Task: estimate the PBEsol result for AgNaFBr [R3m].
Answer: ρ 5.045 g/cm^3, mean distance to the closest neighbouring atom 2.524 angstrom, lattice parameter a 3.803 angstrom, unit-cell parameter c 18.11 angstrom and average F-site bond length (6 nearest neighbors) 2.519 angstrom

Q: What does PBEsol give for ReMoO6 [P4/mmm]?
A: The ρ is 5.867 g/cm^3, the mean distance to the closest neighbouring atom is 1.871 angstrom, the lattice parameter a is 3.766 angstrom, the unit-cell parameter c is 7.545 angstrom and the average Re-site bond length (6 nearest neighbors) is 1.873 angstrom.